Computed values

With HSE06, we obtain for Ti4N3 (Cmmm, No. 65) (-1.5% uniaxial strain parallel to [010]) a density of states within about 0.2 eV of the Fermi level of 0.376 states/eV per atom, an energy relative to the unstrained cell of 2.354 meV/atom and a uniaxial stress, positive in tension of -4.680 GPa.